compound, system, theory, remark, computed band gap of the thin slab before the reaction step (surface states included) [eV], position of the slab's highest filled level on the vacuum scale prior to the reaction step [eV], lowest unoccupied energy level of the starting slab with respect to vacuum [eV], computed thin-slab band gap including surface states at the transition state [eV]
clean silicon (001) surface with the 2×1 reconstruction, "reaction SiH3Cl(g) → SiH2Cl* + H* (dissociative adsorption) at facing atoms of two dimer rows (bare Si and bare Si), 2.36 nm² supercell", HSE06-D3(BJ)//r²SCAN+rVV10, "its k-points omit Γ, so the gap may be too wide", 0.94, -5.49, -4.55, 0.90